DFT results

| formula | symmetry | case | theory | remark | result |
|---|---|---|---|---|---|
| Ag4Hg3Se9Sn2 | P1 | electrons | r2SCAN + spin-orbit coupling | The undoped crystal's own electrons and holes change the coefficient by 10 μV/K or more up to 10¹⁸ per cm³ at 900 K, and the second set's often at heavier doping and lower temperature too. Those values hang on the gap, and on giving electrons and holes the same relaxation time. r2SCAN usually makes a gap too narrow. HSE06 gives these bands a gap of 0.95 eV | Seebeck coefficient (1e+18 cm⁻³ doping, 900 K) -271 μV/K; Seebeck coefficient (1e+19 cm⁻³ doping, 900 K) -216 μV/K; Seebeck coefficient (1e+20 cm⁻³ doping, 900 K) -88 μV/K |
| F2O4Pb2Se | C2/c | holes | HSE06 + spin-orbit coupling | - | Seebeck coefficient (1e+18 cm⁻³ doping, 900 K) 688 μV/K; Seebeck coefficient (1e+19 cm⁻³ doping, 900 K) 490 μV/K; Seebeck coefficient (1e+20 cm⁻³ doping, 900 K) 291 μV/K; Seebeck coefficient (1e+21 cm⁻³ doping, 900 K) 101 μV/K |